gallium-doped tetragonal Hf0.75Zr0.25O2 (space group P42/nmc) with Ga on 12.5% of its cation sites and compensating vacancies on 3.12% of its O sites, σ = 0, single SQS configuration, Hf21Zr7Ga4O62 / HSE06 (remark: not checked against measurements; the tetragonal cell is distorted, and is tetragonal only on average) / theoretical energy band gap (counting any defect levels): 5.55 eV
AbC/BcA-stacked SnSSe over SnS2 (Se, Sn and S planes from the bottom up), atomic planes listed from the bottom, A/B/C for anions, layers strained to share one in-plane unit cell / r²SCAN+rVV10 (remark: not checked against measurements) / theoretical energy band gap: 0.91 eV
monolayer PtSSe on monolayer ZrS2, S-Pt-Se from the bottom, in AbC AbC stacking, atomic planes listed from the bottom, A/B/C for anions, layers strained to share one in-plane unit cell / rev-vdW-DF2 (remark: not checked against measurements) / theoretical energy band gap: 0.61 eV
Ba/Nb co-doped orthorhombic Pbcn HfO2 with 3.12% Ba and 6.25% Nb on the cation sites, σ = 0, single SQS configuration, Hf29Nb2BaO64 / HSE06 on r²SCAN+rVV10 geometries (remark: not checked against measurements) / theoretical energy band gap (counting any defect levels): 4.86 eV